{"compound": "IrMoO5", "space_group": "C2/c", "method": "r²SCAN+rVV10", "mass per unit volume [g/cm^3]": 6.03, "formation energy with respect to competing phases [meV atom⁻¹]": 184, "cohesive energy E_c [eV atom⁻¹]": 5.41, "electronic density of states at the Fermi level N(E_F) [per eV per atom]": 0.27}
{"compound": "BiGaTiS5", "space_group": "P3", "method": "r²SCAN+rVV10", "mass per unit volume [g/cm^3]": 4.53, "formation energy with respect to competing phases [meV atom⁻¹]": 50, "cohesive energy E_c [eV atom⁻¹]": 4.15, "electronic density of states at the Fermi level N(E_F) [per eV per atom]": 0.02}
{"compound": "Y2HfO5", "space_group": "C2/m", "method": "r²SCAN", "mass per unit volume [g/cm^3]": 6.46, "cohesive energy E_c [eV atom⁻¹]": 7.43}
{"compound": "Na10CaIn8TiS20", "space_group": "P2", "method": "HSE", "mass per unit volume [g/cm^3]": 3.75, "formation energy with respect to competing phases [meV atom⁻¹]": 27}
{"compound": "La3Ru7", "space_group": "P-1", "method": "r²SCAN", "mass per unit volume [g/cm^3]": 9.47, "formation energy with respect to competing phases [meV atom⁻¹]": 157, "cohesive energy E_c [eV atom⁻¹]": 5.58, "electronic density of states at the Fermi level N(E_F) [per eV per atom]": 1.05}
{"compound": "Ni3Ga2Sb4", "space_group": "P2_1/m", "method": "r²SCAN+rVV10", "mass per unit volume [g/cm^3]": 7.94, "cohesive energy E_c [eV atom⁻¹]": 3.80, "electronic density of states at the Fermi level N(E_F) [per eV per atom]": 0.343}
{"compound": "Al2HfTe5", "space_group": "P2_1/m", "method": "r²SCAN+rVV10", "mass per unit volume [g/cm^3]": 5.46, "cohesive energy E_c [eV atom⁻¹]": 4.01, "electronic density of states at the Fermi level N(E_F) [per eV per atom]": 0.111}
{"compound": "Cr2InAs3", "space_group": "P-3m1", "method": "r²SCAN+rVV10", "mass per unit volume [g/cm^3]": 6.59, "formation energy with respect to competing phases [meV atom⁻¹]": 170, "cohesive energy E_c [eV atom⁻¹]": 3.44, "electronic density of states at the Fermi level N(E_F) [per eV per atom]": 0.43}
{"compound": "RbSrNbO4", "space_group": "P2_12_12_1", "method": "r²SCAN", "mass per unit volume [g/cm^3]": 4.52, "formation energy with respect to competing phases [meV atom⁻¹]": 14, "cohesive energy E_c [eV atom⁻¹]": 5.76}
{"compound": "AlClF4", "space_group": "P2_1/c", "method": "r²SCAN", "mass per unit volume [g/cm^3]": 2.80, "formation energy with respect to competing phases [meV atom⁻¹]": 115, "cohesive energy E_c [eV atom⁻¹]": 4.03}
{"compound": "CuFeO2", "space_group": "I4_1cd", "method": "r²SCAN+U", "mass per unit volume [g/cm^3]": 4.17, "formation energy with respect to competing phases [meV atom⁻¹]": 194, "experiment": "CuFeO2 (delafossite, R-3m): density = 5.41 g/cm³ (natural mineral)"}
{"compound": "AgTiVO5", "space_group": "P-1", "method": "r²SCAN", "mass per unit volume [g/cm^3]": 4.37, "formation energy with respect to competing phases [meV atom⁻¹]": 38, "cohesive energy E_c [eV atom⁻¹]": 5.67}